| formula | theory | remark | insulator density [g/cm³] | insulator's optical permittivity |
|---|---|---|---|---|
| 4H-SiC covered by Ti0.8Ga0.2O1.63N0.18 | r2SCAN | a learned potential made the glass | 3.681 | 4.851 |
| amorphous Al0.8Be0.2O1.4 on 4H-SiC | r2SCAN | a learned potential made the glass | 2.856 | 2.664 |
| 4H-SiC covered by Sr0.8Ga0.2O1.1 | r2SCAN | a learned potential made the glass | 4.477 | 3.252 |
| single-layer MoSe2 covered by Al0.8Ga0.2O1.5 | r2SCAN | a learned potential made the glass; this method failed its lab check | 3.468 | 2.853 |
| amorphous Ti0.7Hf0.3O2 on 4H-SiC | r2SCAN | a learned potential made the glass | 4.977 | 4.516 |
| GaN covered by Sr0.7Si0.3O1.3 | r2SCAN | a learned potential made the glass | 3.875 | 2.813 |
| amorphous Ti0.9Zr0.1O2 on GaN | r2SCAN | a learned potential made the glass | 3.494 | 4.691 |
| Ge covered by Ti0.8P0.2O2.1 | r2SCAN | a learned potential made the glass; this method failed its lab check | 2.777 | 3.608 |